We ran r2SCAN on Fe diffusion along the Cu(111)/β-Si3N4(0001) coincidence interface (9:1 coincidence cell, rotation angle 0°, Si3N4 strained by -0.3% and -0.3%) (remark: this method missed its lab check; an idealized interface) and found that its relative energy of substitutional Fe, referenced to the most stable Fe state there is 0.00 eV, its E(Fe_Cu + V_Cu pair) − E(most stable Fe state there) is 0.66 eV and its ΔE_int for Fe (interstitial or interstitialcy, relative to the most stable Fe state there) is 0.51 eV.